According to DFT (PBEsol), ZrWC2 in P4/mmm (on the lattice of ZrTaC2) has a mean distance to the nearest neighbour of 2.267 Å and a mean distance from the W site to its 6 nearest neighbours of 2.272 Å.

According to DFT (PBEsol), cubic TaBiBa2O6 (+3% strain along the [111] axis, no transverse cell relaxation) has a mean distance to the nearest neighbour of 2.224 Å, a shortest distance from O to its first shell of neighbours of 1.994 Å and a longest distance from O to its first shell of neighbours of 1.994 Å.

According to DFT (PBEsol), Co2Fe2Mn in Imm2, No. 44 (-3% strain along the [100] axis, no transverse cell relaxation) (remark: doubtful) has a mean distance to the nearest neighbour of 2.361 Å, a shortest distance from Co to its first shell of neighbours of 2.361 Å and a longest distance from Co to its first shell of neighbours of 2.442 Å.

According to PBE+D3(BJ), Sn2S3Se in Cm (+2.4% biaxial strain in the (100) plane, other dimensions held) has a mean distance to the nearest neighbour of 2.632 Å, a shortest distance from Sn to its first shell of neighbours of 2.599 Å and a longest distance from Sn to its first shell of neighbours of 2.732 Å.

At the DFT (PBE) level, Sn6SiO8 in P63mc, No. 186 (+1% strain along the [0001] axis, no transverse cell relaxation) shows a mean distance to the nearest neighbour of 1.959 Å, a shortest distance from Sn to its first shell of neighbours of 2.093 Å and a longest distance from Sn to its first shell of neighbours of 2.114 Å.

According to PBE+D3(BJ), vanadyl arsenate in Pmn21, No. 31 (ε_biax = -2.25% in the (001) plane, all other strains zero) has a mean distance to the nearest neighbour of 1.709 Å, a shortest distance from O to its first shell of neighbours of 1.585 Å and a longest distance from O to its first shell of neighbours of 2.027 Å.

According to DFT (PBE), Pb2Zn2Ru3Fe in I4mm, No. 107 (at the lattice parameters of FeRu3Zn2Ge2) has a mean distance to the nearest neighbour of 2.549 Å and a mean distance from the Pb site to its 8 nearest neighbours of 2.703 Å.

According to DFT (PBEsol), AuAg3Sn4 in C2/m (on the lattice of AuCu3Sn4) has a mean distance to the nearest neighbour of 2.635 Å and a mean distance from the Ag site to its 8 nearest neighbours of 2.688 Å.

At the DFT (r2SCAN) level, ZnCd3S4 in Pm, No. 6 (at the lattice parameters of Cd3ZnSe4) shows a mean distance to the nearest neighbour of 2.548 Å and a mean distance from the S site to its 4 nearest neighbours of 2.609 Å.

At the PBE+D3(BJ) level, NbSSe in P63mc (on the lattice of MoSSe) shows a mean distance to the nearest neighbour of 2.477 Å and a mean distance from the Nb site to its 6 nearest neighbours of 2.501 Å.

According to DFT (PBEsol), Sn3HfO8 in Pmmm, No. 47 (ε_biax = +4.5% in the (010) plane, all other strains zero) has a mean distance to the nearest neighbour of 2.119 Å and a longest distance from Sn to its first shell of neighbours of 2.186 Å.

At the DFT (PBE) level, AlGa2PAs2 in Imm2, No. 44 (ε_biax = +1% in the (001) plane, all other strains zero) shows a mean distance to the nearest neighbour of 2.439 Å, a shortest distance from P to its first shell of neighbours of 2.411 Å and a longest distance from P to its first shell of neighbours of 2.420 Å.

At the DFT (PBE) level, Mo3C2P in R32, No. 155 (ε_biax = +2% in the (0001) plane, all other strains zero) shows a mean distance to the nearest neighbour of 2.262 Å, a shortest distance from P to its first shell of neighbours of 2.366 Å and a longest distance from P to its first shell of neighbours of 2.366 Å.

At the DFT (PBE) level, Nb2TaC3 in Immm, No. 71 (at the lattice parameters of TaNb2N3) shows a mean distance to the nearest neighbour of 2.203 Å and a mean distance from the C site to its 6 nearest neighbours of 2.210 Å.

At the DFT (PBEsol) level, CdZnSe2 in P3m1 (+3% shear strain between [1-100] and [0001]) shows a mean distance to the nearest neighbour of 2.492 Å, a shortest distance from Zn to its first shell of neighbours of 2.441 Å and a longest distance from Zn to its first shell of neighbours of 2.498 Å.

According to DFT (PBEsol), Ni3PdGe4 in Pm, No. 6 (ε_biax = -2.4% in the (010) plane, all other strains zero) has a mean distance to the nearest neighbour of 2.333 Å, a shortest distance from Ni to its first shell of neighbours of 2.268 Å and a longest distance from Ni to its first shell of neighbours of 2.798 Å.

At the PBE+D3(BJ) level, 3R-MoS2 in R3m (+0.75% shear strain between [0001] and [11-20]) shows a mean distance to the nearest neighbour of 2.399 Å, a shortest distance from Mo to its first shell of neighbours of 2.399 Å and a longest distance from Mo to its first shell of neighbours of 2.401 Å.

According to DFT (PBEsol), CaCu5-type Co5Y (-2.25% strain along the [0001] axis, no transverse cell relaxation) has a mean distance to the nearest neighbour of 2.430 Å, a shortest distance from Y to its first shell of neighbours of 2.787 Å and a longest distance from Y to its first shell of neighbours of 3.074 Å.

At the DFT (r2SCAN) level, Hf3Na2Cl8 in R3m, No. 160 (at the lattice parameters of Na2Ti3Cl8) shows a mean distance to the nearest neighbour of 2.574 Å and a mean distance from the Hf site to its 8 nearest neighbours of 2.655 Å.

At the DFT (PBEsol) level, a nanosheet of CrVCl6 (under an in-plane biaxial strain of +1.5%) shows a mean distance to the nearest neighbour of 2.337 Å, a height between the outermost atoms of 2.645 Å, a shortest distance from Cr to its first shell of neighbours of 2.334 Å and a longest distance from Cr to its first shell of neighbours of 2.334 Å.

At the DFT-LDA level, Al2Ga2N3As in Cm, No. 8 (ε_biax = +3% in the (010) plane, all other strains zero) shows a mean distance to the nearest neighbour of 2.022 Å, a shortest distance from Al to its first shell of neighbours of 1.950 Å and a longest distance from Al to its first shell of neighbours of 2.199 Å.

At the DFT (PBEsol) level, Al2PBi in R3m, No. 160 (at the lattice parameters of Al2PSb) shows a mean distance to the nearest neighbour of 2.436 Å and a mean distance from the Bi site to its 4 nearest neighbours of 2.631 Å.

According to DFT (PBE), MoW2Nb3 in P3m1, No. 156 (+1.6% strain along the [11-20] axis, no transverse cell relaxation) has a mean distance to the nearest neighbour of 2.786 Å, a shortest distance from W to its first shell of neighbours of 2.782 Å and a longest distance from W to its first shell of neighbours of 2.831 Å.

At the DFT (r2SCAN) level, PtTiSiGe in Pmn21, No. 31 (+3% strain along the [100] axis, no transverse cell relaxation) shows a mean distance to the nearest neighbour of 2.568 Å, a shortest distance from Ge to its first shell of neighbours of 2.573 Å and a longest distance from Ge to its first shell of neighbours of 2.738 Å.